First-principles data

Formula; Space group; Case; Method; Remark; Result
Hf3TaRu4; P4/mmm; Mn substituting for Hf (site 2 of 2), 1 in 12; r2SCAN+rVV10; -; "density of states within about 0.4 eV of the Fermi level 0.406 states/eV per atom; spin polarisation near the Fermi level 10.27 %; net spin moment of the cell 5.327 μB; largest spin moment on one atom 4.196 μB"
AlMn; P4/mmm; Hf-for-Mn substitution (HfMn), 1 out of 16; HSE06 hybrid DFT; doubtful: the cell isn't fully relaxed; substitution energy -0.4 eV
In3Ga2As5; C2; -; r2SCAN meta-GGA; -; hole mass (harmonic mean over directions) 0.079 m_e
HfTl2Br2I4; C2/m; -; HSE06 hybrid DFT; -; formation energy -1.1 eV per atom
Sr2Pd3Au3Ga2; C2/m; -; MACE-MPA-0 (machine-learned potential); -; volume 22 Å³ per atom
Cu5Ni(11-20) surface; P-3m1; t_film = 7.5 Å; r2SCAN meta-GGA; -; surface energy 2.0 J/m²
Ca5Ge3; I4/mcm; -; TM; -; density of states within about 0.4 eV of the Fermi level 0.529 states/eV per atom
beta-Ga2O3; C2/m; Zr-for-Ga substitution (ZrGa) (4-fold site), 1 out of 12; HSE06 hybrid DFT; doubtful: it includes the strain energy of another functional's geometry; substitution energy -1.1 eV